Simulation summary

* MoOCl4 adsorbed on Mo(110) precovered with 5.3 Cl per nm², 1.12 nm² cell: r2SCAN+rVV10//rev-vdW-DF2 (remark: the same calculation in rev-vdW-DF2 missed its lab check on clean surfaces; the layer rearranges into a higher form than its reference, and a lower one may exist; it may split as it lands; an adsorbed state may be short-lived) weakening of adsorption relative to the clean surface (positive if weaker) 1.69 eV
* HCO on O-precovered Rh(111) (7.9 O/nm²), lateral cell area: 1.01 nm²: optB88-vdW//rev-vdW-DF2 (remark: the same calculation in rev-vdW-DF2 missed its lab check on clean surfaces; the layer rearranges into a higher form than its reference, and a lower one may exist; an adsorbed state may be short-lived; the search may have missed a lower arrangement of the layer) weakening of adsorption relative to the clean surface (positive if weaker) 0.91 eV
* PF3 on O-precovered Ru(0001) (7.5 O/nm²), lateral cell area: 1.59 nm²: optB88-vdW//rev-vdW-DF2 (remark: the same calculation in rev-vdW-DF2 missed its lab check on clean surfaces; the clean surface's cell may differ in width) weakening of adsorption relative to the clean surface (positive if weaker) 0.18 eV